DFT results

dissociative electron attachment to gas-phase OsO<sub>2</sub>Cl yielding OsOCl⁻ + O was studied in B2GP-PLYP-D3(BJ)//ωB97X-D3(BJ) (remark: not checked against measurements), where its minimum energy thermochemically required for the reaction at 0 K equals 3.97 eV.

Within B2GP-PLYP-D3(BJ)//ωB97X-D3(BJ), the gas-phase electron-impact dissociative ionization RuS<sub>2</sub> + e⁻ → S⁺ + RuS + 2e⁻ (remark: not checked against measurements; a ground state's spin is unsure) is found to have a minimum energy thermochemically required for the reaction at 0 K of 14.22 eV.

the gas-phase dissociative electron attachment e⁻ + WOI → WO⁻ + I was studied in ωB97M-V//ωB97X-D3(BJ) (remark: not checked against measurements; includes a large, rough spin-orbit shift), where its minimum energy thermochemically required for the reaction at 0 K equals 1.95 eV.

Within PBE0-D3(BJ)//ωB97X-D3(BJ), the gas-phase ion-pair formation e⁻ + Ta(NtBu)(NEtMe)2 → Ta(NEtMe)2⁺ (rearranged) + NtBu⁻ + e⁻ (remark: not checked against measurements; a ground state's spin is unsure) is found to have a minimum energy thermochemically required for the reaction at 0 K of 10.98 eV.

electron-impact cracking of NbOCl gas to NbO⁺ + Cl + 2e⁻ was studied in r2SCAN-D4//ωB97X-D3(BJ) (remark: not checked against measurements), where its minimum energy thermochemically required for the reaction at 0 K equals 12.00 eV.

the gas-phase dissociative ionization e⁻ + SH(NEt2) → SH + NEt2⁺ (rearranged) + 2 e⁻ was studied in r2SCAN-D4//ωB97X-D3(BJ) (remark: not checked against measurements), where its minimum energy thermochemically required for the reaction at 0 K equals 7.50 eV.

the gas-phase ion-pair formation e⁻ + PdMe → Pd⁺ + CH3⁻ + e⁻ was studied in r2SCAN-D4//ωB97X-D3(BJ) (remark: not checked against measurements), where its minimum energy thermochemically required for the reaction at 0 K equals 10.55 eV.

Within PBE0-D3(BJ)//ωB97X-D3(BJ), the gas-phase dissociative ionization e⁻ + MoSF3 → MoF3⁺ + S + 2 e⁻ (remark: not checked against measurements) is found to have a minimum energy thermochemically required for the reaction at 0 K of 13.31 eV.

the gas-phase dissociative electron attachment e⁻ + ZrMeF3 → ZrF3⁻ + CH3 was studied in CCSD(T)//ωB97X-D3(BJ) (remark: not checked against measurements), where its minimum energy thermochemically required for the reaction at 0 K equals 2.03 eV.

electron-impact cracking of BOI gas to BO⁺ + I + 2e⁻ was studied in PBE0-D3(BJ)//ωB97X-D3(BJ) (remark: not checked against measurements), where its minimum energy thermochemically required for the reaction at 0 K equals 16.89 eV.

Within ωB97M-V//ωB97X-D3(BJ), the gas-phase dissociative electron attachment e⁻ + nacnac → CH3NC(CH3)CHC(CH3)N + CH3⁻ (parent molecule: the neutral radical of the N,N'-dimethyl-2,4-pentanediiminato ligand) (remark: not checked against measurements) is found to have a minimum energy thermochemically required for the reaction at 0 K of 2.97 eV.

the gas-phase dissociative ionization e⁻ + GeCl2(OEt) → GeCl(OEt)⁺ + Cl + 2 e⁻ was studied in PBE0-D3(BJ)//ωB97X-D3(BJ) (remark: not checked against measurements), where its minimum energy thermochemically required for the reaction at 0 K equals 11.34 eV.

the gas-phase dissociative electron attachment e⁻ + AlF3(py) → AlF2(py)⁻ + F (py: pyridine) was studied in B2GP-PLYP-D3(BJ)//ωB97X-D3(BJ) (remark: not checked against measurements; a ground state's spin is unsure), where its minimum energy thermochemically required for the reaction at 0 K equals 6.23 eV.

the gas-phase dissociative ionization e⁻ + SiCl3(NHtBu) → SiCl3⁺ + NHtBu + 2 e⁻ was studied in ωB97M-V//ωB97X-D3(BJ) (remark: not checked against measurements), where its minimum energy thermochemically required for the reaction at 0 K equals 12.31 eV.

Within r2SCAN-D4//ωB97X-D3(BJ), dissociative electron attachment to gas-phase WO<sub>2</sub>Br yielding WOBr⁻ + O (remark: not checked against measurements; a ground state's spin is unsure) is found to have a minimum energy thermochemically required for the reaction at 0 K of 5.80 eV.

Within ωB97M-V//ωB97X-D3(BJ), dissociative electron attachment to gas-phase AlH(NH<sub>3</sub>) yielding H⁻ and Al(NH<sub>3</sub>) (remark: not checked against measurements; a structure keeps a stray imaginary mode) is found to have a minimum energy thermochemically required for the reaction at 0 K of 2.38 eV.

the gas-phase ion-pair formation e⁻ + ScEtCl2 → ScCl2⁻ + C2H5⁺ + e⁻ was studied in B2GP-PLYP-D3(BJ)//ωB97X-D3(BJ) (remark: not checked against measurements), where its minimum energy thermochemically required for the reaction at 0 K equals 9.47 eV.

Within ωB97M-V//ωB97X-D3(BJ), the gas-phase dissociative ionization e⁻ + SiF2(OMe) → SiF2⁺ + OCH3 + 2 e⁻ (remark: not checked against measurements) is found to have a minimum energy thermochemically required for the reaction at 0 K of 13.40 eV.

Within PBE0-D3(BJ)//ωB97X-D3(BJ), the gas-phase dissociative ionization e⁻ + AlH3(NMe3) → AlH2(NMe3) + H⁺ + 2 e⁻ (remark: not checked against measurements) is found to have a minimum energy thermochemically required for the reaction at 0 K of 17.18 eV.

formation of the SiH<sub>3</sub>⁺ fragment ion via e⁻ + Ge(SiH<sub>3</sub>) → Ge + SiH<sub>3</sub>⁺ + 2e⁻ in the gas phase was studied in r2SCAN-D4//ωB97X-D3(BJ) (remark: not checked against measurements; an atom's spin-orbit lowering may be too small), where its minimum energy thermochemically required for the reaction at 0 K equals 10.64 eV.

Within PBE0-D3(BJ)//ωB97X-D3(BJ), the gas-phase dissociative electron attachment e⁻ + LuOF → LuF + O⁻ (remark: not checked against measurements) is found to have a minimum energy thermochemically required for the reaction at 0 K of 3.73 eV.

Within r2SCAN-D4//ωB97X-D3(BJ), the gas-phase ion-pair formation e⁻ + C(OH)2 → C(OH)⁺ + OH⁻ + e⁻ (remark: not checked against measurements) is found to have a minimum energy thermochemically required for the reaction at 0 K of 11.15 eV.

dissociative electron attachment to gas-phase NiO<sub>2</sub> yielding NiO⁻ + O was studied in PBE0-D3(BJ)//ωB97X-D3(BJ) (remark: not checked against measurements; a ground state's spin is unsure), where its minimum energy thermochemically required for the reaction at 0 K equals 1.61 eV.

the gas-phase ion-pair formation e⁻ + SbMe2(NCO) → SbMe(NCO)⁺ + CH3⁻ + e⁻ was studied in r2SCAN-D4//ωB97X-D3(BJ) (remark: not checked against measurements), where its minimum energy thermochemically required for the reaction at 0 K equals 10.23 eV.

Within PBE0-D3(BJ)//ωB97X-D3(BJ), the electron-induced dipolar dissociation of gaseous CF<sub>2</sub>ClBr into Cl⁻ and CF<sub>2</sub>Br⁺ (remark: not checked against measurements) is found to have a minimum energy thermochemically required for the reaction at 0 K of 8.23 eV.

the gas-phase dissociative ionization e⁻ + MoO2ClBr → MoO2Cl + Br⁺ + 2 e⁻ was studied in r2SCAN-D4//ωB97X-D3(BJ) (remark: not checked against measurements), where its minimum energy thermochemically required for the reaction at 0 K equals 15.60 eV.

the gas-phase dissociative electron attachment e⁻ + Si(nBu)F3 → Si(nBu)F2⁻ + F was studied in B2GP-PLYP-D3(BJ)//ωB97X-D3(BJ) (remark: not checked against measurements), where its minimum energy thermochemically required for the reaction at 0 K equals 5.46 eV.

the gas-phase dissociative ionization e⁻ + AlBrI2 → AlBrI + I⁺ + 2 e⁻ was studied in ωB97M-V//ωB97X-D3(BJ) (remark: not checked against measurements), where its minimum energy thermochemically required for the reaction at 0 K equals 13.66 eV.

Within ωB97M-V//ωB97X-D3(BJ), the gas-phase dissociative electron attachment e⁻ + GeH(vinyl) → Ge(vinyl) + H⁻ (remark: not checked against measurements) is found to have a minimum energy thermochemically required for the reaction at 0 K of 2.17 eV.

Within CCSD(T)//ωB97X-D3(BJ), the gas-phase dissociative ionization e⁻ + SiH(NMe2)2 → SiH(NMe2) + NMe2⁺ + 2 e⁻ (remark: not checked against measurements; a ground state's spin is unsure; the ion is taken intact, though it has a lower isomer) is found to have a minimum energy thermochemically required for the reaction at 0 K of 11.13 eV.

the gas-phase dissociative ionization e⁻ + SeH(OEt) → Se(OEt) + H⁺ + 2 e⁻ was studied in CCSD(T)//ωB97X-D3(BJ) (remark: not checked against measurements), where its minimum energy thermochemically required for the reaction at 0 K equals 16.58 eV.

Within r2SCAN-D4//ωB97X-D3(BJ), dissociative electron attachment to gas-phase Ga(O)H yielding GaO⁻ + H (remark: not checked against measurements) is found to have a minimum energy thermochemically required for the reaction at 0 K of 0.50 eV.